Calculated properties

N on O's site near the interface of amorphous SiO2 on amorphous InGaZnO4, 2.5 Å into the amorphous InGaZnO4 from interface 1, at a site bonded to 1 Ga + 1 In + 1 Zn by TASK (remark: one site in one model; the glass itself may hold the carrier; includes a wider rearrangement of the stack; not converged with the cell's size; an unsure charge correction; its depth differs with its charge; the same calculation in HSE06 missed its lab check) → transition level above valence band of amorphous InGaZnO4 (+5/+2) 0.69 eV